We ran r2SCAN on a Ga atom (bonded to 4 O; 3.41 Å from the defect) at interstitial H (charge -1; as H on metal; nearest metals Ga at 1.6 Å, Zn at 2.0 Å, Zn at 2.4 Å, Ga at 3.1 Å and Zn at 3.1 Å) in InGaZnO4 quenched into the amorphous state at 3 K ps⁻¹ (remark: not checked against measurements; a learned potential made the glass; usually not the lowest form at this charge; without the cell's charged background, about 0.2 eV higher per unit of positive charge; with the core hole its sign may differ) and found that its Ga 1s binding energy shift without final-state effects, relative to the Ga average in the defect-free film is 0.07 eV and its defect-induced initial-state shift in the Ga 1s binding energy of the same atom is 0.03 eV.

We ran r2SCAN on a Ga atom (bonded to 4 O; 2.41 Å from the defect) at interstitial H (charge +1; as a hydroxyl; nearest metals Ga at 2.4 Å, In at 2.6 Å, In at 2.9 Å, In at 2.9 Å and In at 3.1 Å) in amorphous oxide with a metal composition of In:Ga:Zn = 3:2:1 (remark: not checked against measurements; a learned potential made the glass; includes a lasting rearrangement of the glass; without the cell's charged background, about 0.2 eV higher per unit of positive charge; with the core hole its sign may differ) and found that its Ga 1s binding energy shift without final-state effects, relative to the Ga average in the defect-free film is 0.18 eV and its defect-induced initial-state shift in the Ga 1s binding energy of the same atom is 0.26 eV.

When a Ga atom (bonded to 4 O; 3.79 Å from the defect) at an O vacancy holding two H (charge +2; as one H on metal and a hydroxyl; the missing O was bonded to 1 In and 2 Ga; nearest metals Ga at 1.8 Å, Ga at 1.9 Å, In at 2.4 Å, Ga at 3.4 Å and In at 3.8 Å) in amorphous ternary oxide containing indium and gallium in a mole ratio of 1 to 1 is calculated with r2SCAN (remark: not checked against measurements; a learned potential made the glass; without the cell's charged background, about 0.2 eV higher per unit of positive charge; with the core hole its sign may differ), the Ga 1s binding energy shift without final-state effects, relative to the Ga average in the defect-free film is 0.12 eV and the defect-induced initial-state shift in the Ga 1s binding energy of the same atom is 0.08 eV.

When a Ga atom (bonded to 4 O; 3.45 Å from the defect) at interstitial H (charge -1; as H on metal; nearest metals Ga at 1.5 Å, Zn at 2.2 Å, Zn at 2.3 Å, Zn at 2.9 Å and Zn at 3.4 Å) in amorphous Ga-Zn oxide (Ga:Zn = 1:2) is calculated with r2SCAN (remark: not checked against measurements; a learned potential made the glass; usually not the lowest form at this charge; without the cell's charged background, about 0.2 eV higher per unit of positive charge; with the core hole its sign may differ), the Ga 1s binding energy shift without final-state effects, relative to the Ga average in the defect-free film is -0.23 eV and the defect-induced initial-state shift in the Ga 1s binding energy of the same atom is 0.03 eV.

When a Ga atom (bonded to 4 O; to 5 O without the defect; 2.23 Å from the defect) at an O vacancy holding two H (charge +2; as one H on metal and a hydroxyl; the missing O was bonded to 2 In and 2 Ga; nearest metals Ga at 2.0 Å, In at 2.2 Å, Ga at 2.2 Å, In at 2.7 Å and Ga at 3.4 Å) in amorphous ternary oxide containing indium and gallium in a mole ratio of 3 to 1 is calculated with r2SCAN (remark: not checked against measurements; a learned potential made the glass; without the cell's charged background, about 0.2 eV higher per unit of positive charge; with the core hole its sign may differ), the Ga 1s binding energy shift without final-state effects, relative to the Ga average in the defect-free film is 0.34 eV and the defect-induced initial-state shift in the Ga 1s binding energy of the same atom is 0.43 eV.

We ran r2SCAN on a Ga atom (bonded to 4 O; 3.40 Å from the defect) at an O vacancy holding one H (charge +1; as H on metal; the missing O was bonded to 2 In and 2 Zn; nearest metals Zn at 1.8 Å, Zn at 2.0 Å, In at 2.3 Å, In at 2.6 Å and Ga at 3.4 Å) in amorphous oxide with a metal composition of In:Ga:Zn = 2:1:1 (remark: not checked against measurements; a learned potential made the glass; without the cell's charged background, about 0.2 eV higher per unit of positive charge; with the core hole its sign may differ) and found that its Ga 1s binding energy shift without final-state effects, relative to the Ga average in the defect-free film is -0.23 eV and its defect-induced initial-state shift in the Ga 1s binding energy of the same atom is 0.07 eV.

When a Ga atom (bonded to 4 O; 3.40 Å from the defect) at interstitial H (charge -1; as a hydroxyl; nearest metals Ga at 2.4 Å, Ga at 2.5 Å, Ga at 2.5 Å, Ga at 2.6 Å and Ga at 2.9 Å) in amorphous Ga2O3 is calculated with r2SCAN (remark: not checked against measurements; a learned potential made the glass; metals trap two of the electrons, and in HSE06 such forms are almost never as stable as charge +1; without the cell's charged background, about 0.2 eV higher per unit of positive charge; with the core hole its sign may differ), the Ga 1s binding energy shift without final-state effects, relative to the Ga average in the defect-free film is 0.25 eV and the defect-induced initial-state shift in the Ga 1s binding energy of the same atom is -0.01 eV.

When a Ga atom (bonded to 5 O; 3.28 Å from the defect) at an O vacancy holding one H (charge +1; as H on metal; the missing O was bonded to 3 In; nearest metals In at 2.1 Å, In at 2.1 Å, In at 2.1 Å, Ga at 3.5 Å and In at 3.8 Å) in amorphous In-Ga-Zn oxide (In:Ga:Zn = 3:1:1) is calculated with r2SCAN (remark: not checked against measurements; a learned potential made the glass; without the cell's charged background, about 0.2 eV higher per unit of positive charge; with the core hole its sign may differ), the Ga 1s binding energy shift without final-state effects, relative to the Ga average in the defect-free film is -0.03 eV and the defect-induced initial-state shift in the Ga 1s binding energy of the same atom is 0.01 eV.

When a Ga atom (bonded to 4 O; 3.95 Å from the defect) at interstitial H (charge +1; as a hydroxyl; nearest metals In at 2.4 Å, Ga at 2.5 Å, In at 2.6 Å, Ga at 3.0 Å and Ga at 3.4 Å) in amorphous ternary oxide containing indium and gallium in a mole ratio of 1 to 5 is calculated with r2SCAN (remark: not checked against measurements; a learned potential made the glass; without the cell's charged background, about 0.2 eV higher per unit of positive charge; with the core hole its sign may differ), the Ga 1s binding energy shift without final-state effects, relative to the Ga average in the defect-free film is 0.02 eV and the defect-induced initial-state shift in the Ga 1s binding energy of the same atom is 0.01 eV.

When a Ga atom (bonded to 5 O; 3.27 Å from the defect) at an O vacancy holding one H (charge -1; as H on metal; the missing O was bonded to 3 Ga; nearest metals Ga at 1.6 Å, Ga at 1.8 Å, Ga at 2.1 Å, Ga at 3.4 Å and Ga at 3.4 Å) in amorphous ternary oxide containing gallium and zinc in a mole ratio of 5 to 1 is calculated with r2SCAN (remark: not checked against measurements; a learned potential made the glass; metals trap two of the electrons, and in HSE06 such forms are almost never as stable as charge +1; without the cell's charged background, about 0.2 eV higher per unit of positive charge; with the core hole its sign may differ), the Ga 1s binding energy shift without final-state effects, relative to the Ga average in the defect-free film is 0.13 eV and the defect-induced initial-state shift in the Ga 1s binding energy of the same atom is 0.02 eV.

When a Ga atom (bonded to 4 O; 3.32 Å from the defect) at an O vacancy (charge 0; the missing O was bonded to 3 In and 1 Zn; nearest metals In at 1.9 Å, In at 2.2 Å, Zn at 2.3 Å, In at 2.3 Å and Zn at 3.2 Å) in amorphous oxide with a metal composition of In:Ga:Zn = 4:2:3 is calculated with r2SCAN (remark: not checked against measurements; a learned potential made the glass; it may ionize in a larger cell; with the core hole its sign may differ), the Ga 1s binding energy shift without final-state effects, relative to the Ga average in the defect-free film is -0.01 eV and the defect-induced initial-state shift in the Ga 1s binding energy of the same atom is -0.01 eV.

When a Ga atom (bonded to 4 O; 3.01 Å from the defect) at interstitial H (charge +1; as a hydroxyl; nearest metals Ga at 2.4 Å, Zn at 2.6 Å, In at 2.7 Å, Ga at 2.8 Å and In at 2.9 Å) in amorphous oxide with a metal composition of In:Ga:Zn = 2:2:1 is calculated with r2SCAN (remark: not checked against measurements; a learned potential made the glass; without the cell's charged background, about 0.2 eV higher per unit of positive charge; with the core hole its sign may differ), the Ga 1s binding energy shift without final-state effects, relative to the Ga average in the defect-free film is 0.19 eV and the defect-induced initial-state shift in the Ga 1s binding energy of the same atom is -0.03 eV.

We ran r2SCAN on a Ga atom (bonded to 4 O; 3.27 Å from the defect) at interstitial H (charge -1; as H on metal; nearest metals Ga at 1.6 Å, Zn at 2.1 Å, In at 2.7 Å, Zn at 3.2 Å and Ga at 3.3 Å) in amorphous oxide with a metal composition of In:Ga:Zn = 1:3:6 (remark: not checked against measurements; a learned potential made the glass; usually not the lowest form at this charge; includes a lasting rearrangement of the glass; without the cell's charged background, about 0.2 eV higher per unit of positive charge; with the core hole its sign may differ) and found that its Ga 1s binding energy shift without final-state effects, relative to the Ga average in the defect-free film is -0.15 eV and its defect-induced initial-state shift in the Ga 1s binding energy of the same atom is -0.01 eV.

We ran r2SCAN on a Ga atom (bonded to 4 O; 3.65 Å from the defect) at interstitial H (charge -1; as a hydroxyl; nearest metals Zn at 2.4 Å, Zn at 2.5 Å, Ga at 2.5 Å, Zn at 2.8 Å and In at 3.1 Å) in amorphous oxide with a metal composition of In:Ga:Zn = 1:3:2 (remark: not checked against measurements; a learned potential made the glass; metals trap two of the electrons, and in HSE06 such forms are almost never as stable as charge +1; includes a lasting rearrangement of the glass; without the cell's charged background, about 0.2 eV higher per unit of positive charge; with the core hole its sign may differ) and found that its Ga 1s binding energy shift without final-state effects, relative to the Ga average in the defect-free film is -0.11 eV and its defect-induced initial-state shift in the Ga 1s binding energy of the same atom is -0.06 eV.

We ran r2SCAN on a Ga atom (bonded to 4 O; 3.88 Å from the defect) at an O vacancy (charge +2; the missing O was bonded to 1 In, 1 Ga and 2 Zn; nearest metals Zn at 1.7 Å, In at 2.3 Å, Ga at 2.5 Å, Zn at 3.1 Å and Zn at 3.3 Å) in amorphous In-Ga-Zn oxide (In:Ga:Zn = 1:1:2) (remark: not checked against measurements; a learned potential made the glass; includes a lasting rearrangement of the glass; without the cell's charged background, about 0.2 eV higher per unit of positive charge; with the core hole its sign may differ) and found that its Ga 1s binding energy shift without final-state effects, relative to the Ga average in the defect-free film is 0.52 eV and its defect-induced initial-state shift in the Ga 1s binding energy of the same atom is 0.21 eV.

We ran r2SCAN on a Ga atom (bonded to 4 O; to 5 O without the defect; 2.37 Å from the defect) at an O vacancy holding two H (charge +2; as one H on metal and a hydroxyl; the missing O was bonded to 2 In, 1 Ga and 1 Zn; nearest metals Zn at 1.9 Å, In at 2.2 Å, Ga at 2.4 Å, In at 2.6 Å and Zn at 3.2 Å) in amorphous oxide with a metal composition of In:Ga:Zn = 2:1:2 (remark: not checked against measurements; a learned potential made the glass; without the cell's charged background, about 0.2 eV higher per unit of positive charge; with the core hole its sign may differ) and found that its Ga 1s binding energy shift without final-state effects, relative to the Ga average in the defect-free film is 0.02 eV and its defect-induced initial-state shift in the Ga 1s binding energy of the same atom is 0.17 eV.